crystal; symmetry; case; functional; remark; result; experiment
C1 N1 Nb2; I4/mmm, no. 139; -; revPBE; doubtful: it includes the strain energy of another functional's geometry; ΔHf -0.84 eV per atom; -
Ir1 Mn6 N2 Ni1; P4/mmm, no. 123; pressurized to 2.5 GPa; DFT (PBEsol); -; electronic density of states near the Fermi level (within about 0.2 eV) 1.212 states/eV per atom; -
In1 P1; P63mc, no. 186; with the lattice vectors of InAs; DFT (PBEsol); -; "GH 29.59 GPa; isotropic Young's modulus in the Voigt–Reuss–Hill (VRH) scheme 70.27 GPa; elastic stiffness coefficient c11 80.84 GPa; elastic stiffness coefficient c12 20.60 GPa; elastic stiffness coefficient c13 10.83 GPa; elastic stiffness coefficient c33 90.79 GPa"; unstrained In1 P1 (F-43m): shear modulus = 33 GPa, Young's modulus = 95 GPa (polycrystal)
ordered Mg0.5Zn0.5Se0.5Te0.5; Pmm2, no. 25; +1% isotropic strain within the (001) plane; PBEsol+U; -; volume 27.3 A^3/atom; -